crystal, space group, system, method, remark, result
MgSnO₂, P2₁/m, "(010) surface plane, 3.6 Å thick layer", GGA-PBEsol, -, surface energy per unit area 0.78 J/m2
HfTiSe4, P-3m1, "neutral O interstitial, 24-atom cell, from the pure elements", MACE-MPA-0 (machine-learned potential), doubtful: it includes the strain energy of another functional's geometry, defect formation energy -0.95 eV